* AlAs3Ga2 (Cm, #8): DFT-r2SCAN hole effective mass (harmonic mean over directions) 0.163 mₑ
* AgHgSI (Pmma), +0.8% biaxial strain in the (001) plane: WC hole effective mass (harmonic mean over directions) 1.236 mₑ
* INSr2 (R-3m, #166): TASK (remark: doubtful) hole effective mass (harmonic mean over directions) 3.616 mₑ
* MgO6Si2Zn (P3m1, #156): DFT-r2SCAN hole effective mass (harmonic mean over directions) 1.748 mₑ, median energy of optical excitations 11.15 eV